DFT results

| formula | symmetry | theory | theoretical band gap [eV] |
|---|---|---|---|
| CrNpO6Y | P-31c, #163 | HSE06 hybrid DFT | 2.94 |
| EuIO | P4/nmm, #129 | HSE06 hybrid DFT | 1.34 |
| BiSe4Tl3 | R-3m, #166 | HSE06 hybrid DFT | 0.19 |
| Br5TlU | C2/c, #15 | HSE06 hybrid DFT | 3.13 |
| C3H7ClN8 | P-1, #2 | r²SCAN+rVV10 | 4.33 |
| CoNbNiPt | Pmmm, #47 | r2SCAN meta-GGA | 0.00 |
| K4PoSe | P4/mmm, #123 | HSE06 hybrid DFT | 2.38 |
| Cs4S4Si | P42/nmc, #137 | HSE06 hybrid DFT | 3.77 |